Calculated properties

At the rev-vdW-DF2 level, thiophene adsorbed on bare NiSi(010), in the setting Pnma, whose b is the shortest axis (intact molecule, surface coverage 0.89 nm^-2) (remark: may include a relaxation of the slab itself; the thin slab distorts; the surface is metastable, as it has a lower form) shows a shortest bond from adsorbate C to surface Si of 1.95 Å.
At the HISS + one-dimensional multiphonon theory with HSE06 coupling level, substitutional Lu on the Hf site (LuHf) in hafnium oxide [#29] (total spin moment of 2 μB in the +1 charge state and 1 μB in the 0 charge state) (remark: the same atoms are lower as another defect; the carrier changes its orbital on the way; from an extrapolated curve; near or past the s-wave limit, so it only shows fast capture; such values missed their lab check badly, and real capture can be far faster) shows a direct multiphonon capture cross-section at 300 K (hole capture at charge 0) of 8.5e-15 cm².